Calculated properties

When Sb$_{2}$TeS$_{2}$ (R$\bar{3}$m, #166) is calculated with HSE, the calculated least direct gap is 1.26 eV.
We ran HSE on gallium aluminum antimonide (GaAlSb$_{2}$) (P$\bar{4}$m2, #115) and found that its calculated least direct gap is 1.22 eV, its density is 4.85 g/cm³ and its energy above competing phases is 4 meV/atom.
When two-layer pseudowollastonite (calcium metasilicate) (C2/c, #15) is calculated with HSE, the calculated least direct gap is 6.58 eV.
When BeAl2SiN4 (Pmn21) is calculated with HSE, the calculated least direct gap is 6.49 eV.
We ran r²SCAN+rVV10 on Zr$_{3}$GeO$_{8}$ (I$\bar{4}$2m, #121) and found that its calculated least direct gap is 4.78 eV.
When In2Si2O7 (C2/m) is calculated with HSE, the calculated least direct gap is 4.82 eV, the calculated band gap with spin-orbit coupling is 4.75 eV, the density is 5.01 g/cm³ and the energy above competing phases is -12 meV/atom. In experiments on it, the density is 5112 kg/m³.
We ran HSE on Cd$_{5}$TeS$_{4}$ (I$\bar{4}$, #82) and found that its calculated least direct gap is 1.90 eV. In experiments on CdS0.8Te0.2 (alloy, wurtzite, P63mc), the optical gap is 2.0 eV (film, direct allowed transition, optical transmission).
When V3MoO6 (R3) is calculated with HSE, the calculated least direct gap is 1.80 eV, the density is 5.50 g/cm³ and the energy above competing phases is 23 meV/atom.
When calcium gallate (P2$_{1}$, #4) is calculated with HSE, the calculated least direct gap is 4.76 eV.
When SnGeSe2 (Pmc21) is calculated with HSE, the calculated least direct gap is 1.48 eV.
We ran r²SCANh on thallium tantalum oxide (Tl$_{3}$TaO$_{4}$) (Imm2, #44) and found that its calculated least direct gap is 3.91 eV, its calculated band gap with spin-orbit coupling is 3.29 eV, its density is 8.31 g/cm³ and its energy above competing phases is 42 meV/atom.
We ran HSE on wurtzite zinc selenide and found that its calculated least direct gap is 2.46 eV. When it is measured, the band gap is 2.83 eV (wurtzite).
We ran HSE on lead tin telluride (Pb$_{3}$SnTe$_{4}$) (R3m, #160) and found that its calculated least direct gap is 0.40 eV.
We ran r²SCANh on sodium tungstate (Fd$\bar{3}$m, #227) and found that its calculated least direct gap is 6.67 eV, its density is 5.22 g/cm³ and its energy above competing phases is -78 meV/atom.
We ran HSE on Ag2MgGeTe4 (I-42m) and found that its calculated least direct gap is 0.78 eV.
When RhSbSe (P2$_{1}$3, #198) is calculated with HSE, the calculated least direct gap is 1.54 eV.
We ran HSE on silver magnesium indium sulfide (AgMg$_{2}$InS$_{4}$) (Pmn2$_{1}$, #31) and found that its calculated least direct gap is 2.90 eV.
We ran HSE on calcium zinc oxide (CaZnO$_{2}$) (Pnma, #62) and found that its calculated least direct gap is 3.79 eV.
We ran HSE on brownmillerite Sr$_{2}$In$_{2}$O$_{5}$ (Ima2, #46) and found that its calculated least direct gap is 2.32 eV.
We ran HSE on Zr$_{3}$O$_{3}$N$_{2}$ (Cmcm, #63) and found that its calculated least direct gap is 4.49 eV and its calculated band gap with spin-orbit coupling is 4.49 eV.
We ran r²SCAN+rVV10 on Mg4Te3S (P-43m) and found that its calculated least direct gap is 2.55 eV.
We ran HSE on Ba$_{4}$Ge$_{2}$Te$_{5}$Se$_{3}$ (P1, #1) and found that its calculated least direct gap is 1.46 eV.
When Ag2HgGeTeS3 (P1) is calculated with r²SCANh, the calculated least direct gap is 1.32 eV, the calculated band gap with spin-orbit coupling is 1.28 eV, the density is 5.90 g/cm³ and the energy above competing phases is 36 meV/atom.
We ran HSE on scheelite calcium tungstate and found that its calculated least direct gap is 5.71 eV and its calculated band gap with spin-orbit coupling is 5.67 eV.